Q: What does r²SCAN+rVV10 give for K2YBiTe4 (P2/m)?
A: The K 3p orbital occupancy per atom is 6.0, the occupied K 3p band centre relative to the VBM is -13.56 eV, the Y 4d orbital occupancy per atom is 1.8, the Bi 6s orbital occupancy per atom is 2.0, the occupied Bi 6s band centre relative to the VBM is -10.18 eV and the Bi 6p orbital occupancy per atom is 2.5.

Q: What does r2SCAN give for Mg2Pt3Au3 (Pmmm)?
A: The Pt 5d orbital occupancy per atom is 9.3, the E_F-referenced center of mass of the occupied Pt 5d partial DOS is -2.72 eV, the Au 5d orbital occupancy per atom is 9.7 and the E_F-referenced center of mass of the occupied Au 5d partial DOS is -4.60 eV.

Task: estimate the r2SCAN result for Mg2Cu2Au3 (Cmmm).
Answer: Cu 3d orbital occupancy per atom 9.8, E_F-referenced center of mass of the occupied Cu 3d partial DOS -2.67 eV, Au 5d orbital occupancy per atom 9.8 and E_F-referenced center of mass of the occupied Au 5d partial DOS -5.00 eV

Q: What does r2SCAN give for Sc2RuAu (Fm-3m)?
A: The Sc 3d orbital occupancy per atom is 1.8, the E_F-referenced center of mass of the occupied Sc 3d partial DOS is -2.44 eV, the Ru 4d orbital occupancy per atom is 7.6, the E_F-referenced center of mass of the occupied Ru 4d partial DOS is -2.02 eV, the Au 5d orbital occupancy per atom is 9.5 and the E_F-referenced center of mass of the occupied Au 5d partial DOS is -5.59 eV.